Calculated properties

According to WC, orthorhombic Ag2CsF3 (space group Immm) has a computed E_gap of 0.35 eV.

At the PBEsol level, trigonal AgBa2 (space group P-3m1) shows a bulk modulus of 11 GPa.

At the PBEsol level, tetragonal P2SiSn (space group I-42d) shows a V/N of 20.7 Å³/atom.

According to r²SCAN, tetragonal Ge2MgP4Zn (space group I-4) has a lowest q = 0 optical phonon frequency ν_opt (minus sign if imaginary) of 102.7 cm⁻¹, an average electronic part of the relative permittivity of 9.541 and a static refractive index n(0) averaged over directions of 3.089.

At the PBEsol level, orthorhombic AlGa2N4Sc (space group Pmm2) (under uniaxial strain of +2% in the [100] direction) shows a strain energy Es of 3.390 meV per atom and a uniaxial stress (tension positive) of 4.593 GPa.

At the PET-OMat-S+D3(BJ) (machine-learned potential) level, monoclinic Bi2S2Te (space group C2/m) (remark: without LO-TO splitting) shows a top zone-centre optical mode of 221 cm⁻¹.

According to MACE-MPA-0 (machine-learned potential), Ag3Zn5 (space group Cmmm) (remark: doubtful: it relaxed to a cell whose proportions differ from the given one's by over 8%) has an E_f of -0.03 eV/atom.

At the PBEsol level, tetragonal CdHg2Te4Zn (space group P-4m2) shows an E_f of -0.25 eV/atom.

According to HSE06, Nb2W3Ta4 (space group P-3m1) has an E_f of -0.06 eV/atom.

At the r²SCAN level, monoclinic AsNb3P3Ta (space group Cm) shows an E_f of -1.00 eV/atom.

According to PBEsol, tetragonal O4TaY (space group I4_1/amd) has an average electron effective mass of 0.59 m₀.

According to r2SCAN+rVV10, PbCdS2 (space group Pmn21) (at 1 GPa) has a computed minimum direct band gap of 1.080 eV.

According to r²SCAN, orthorhombic As2SiZn (space group Pna2_1) has an E_f of -0.27 eV/atom. Experimentally, As2SiZn (I-42d) has a formation enthalpy of -92.9 kJ/mol.

According to MN15-L, trigonal PbSSe3Zn3 (space group P3m1) has an average electron effective mass of 0.84 m₀.

According to PBEsol on HSE06 bands + SOC, 3R-MoSSe (space group R3m) (at a pressure of 6 GPa) has a mean mobility of electrons over crystal directions at 300 K of 263.9 cm2/V·s, an electron mobility (⊥ c, 300 K) of 239.7 cm2/V·s, a c-axis component of the electron mobility tensor at 300 K of 312.3 cm2/V·s, a hole mobility at 300 K averaged over x, y and z of 371.3 cm2/V·s, a basal-plane μp at 300 K of 478.7 cm2/V·s and a c-axis hole mobility at 300 K of 156.4 cm2/V·s.

According to HSE06, orthorhombic Al2CaNiPt2 (space group Cmmm) has a computed E_gap of 0.00 eV.